Within DFT (r2SCAN), PbV₂O₆ (R3m) is found to have a magnetization M of 0.00 μ_B/atom. Within DFT (r2SCAN), Li₂Ge₂O₅ (Pmn2₁) is found to have a magnetization M of 0.00 μ_B/atom.